Simulation summary

With GW (G0W0 from r²SCAN), we obtain for a (001) slab of sodium bifluoride (NaHF2) (space group Pnnm) (t_film = 8.6 Å) (remark: doubtful) a calculated energy gap of 11.75 eV. Calculations on ordered Mg0.5Zn0.5S(010) (space group Pmc2_1) (t_film = 13.5 Å) with HSE06 yield a calculated energy gap of 3.83 eV. Calculations on Ca2Sc3InO8 (space group Cm) with PBE0-1/3 yield a calculated energy gap of 6.40 eV. With r²SCAN, we obtain for the (110) surface of ZnSiSb2 (space group I-42d) (6.4 Å film) (remark: doubtful: the gap is so narrow that the bands may be crossed or inverted) a calculated energy gap of 0.03 eV. Calculations on Cu3Au2Sn (space group C2) with HISS yield a calculated energy gap of 0.00 eV. Calculations on In2ScAg2Pd (space group I4/mmm) with HSE06 yield a calculated energy gap of 0.00 eV. Calculations on CdHg2SSe2 (space group Cmc2_1) with HSE06 yield a calculated energy gap of 0.65 eV. With HSE12, we obtain for Pb2SnTeSe2 (space group Cm) a calculated energy gap of 0.71 eV. With HSEsol, we obtain for Al2TeSe4 (space group I4/m) a calculated energy gap of 2.22 eV. Calculations on V5Cr4Ni(110) (space group P4/mmm) (t_film = 8.2 Å) with vdW-DF3-opt2 yield a calculated energy gap of 0.00 eV. With HSE06, we obtain for TiCu3Al2(10-10) (space group P6_3/mmc) (t_film = 7.1 Å) a calculated energy gap of 0.00 eV. Calculations on a thin (11-20)-oriented layer of Mg2Pd3Sb (thickness t ≈ 9 Å (ordered-cell indices), Ca substitution at the outermost Mg sites) with HSE06 yield a calculated energy gap of 0.00 eV. With HSE06, we obtain for Ta6WMo5 (space group Immm) a calculated energy gap of 0.00 eV. Calculations on the (11-20) surface of SrNiCuSi (space group P-6m2) (6.1 Å film) with PBEsol yield a calculated energy gap of 0.00 eV. Calculations on zirconium digermanide (ZrGe2) (space group P2_1/m) with HISS yield a calculated energy gap of 0.00 eV. As measured, ZrGe2 (oC12 (ZrSi2), Cmcm) has a band gap of 0 eV (a metal, no gap). With PBEsol, we obtain for Co3Zn(110) (space group P4/mmm) (t_film = 5.3 Å) a calculated energy gap of 0.00 eV.